With HSE06 hybrid DFT, we obtain for Ga2GeTe (I-42d, no. 122) a calculated band gap of 0.96 eV. With PET-OMat-S (machine-learned potential), we obtain for Sr2GeSe3 (P-3m1) a formation energy of -1.39 eV per atom.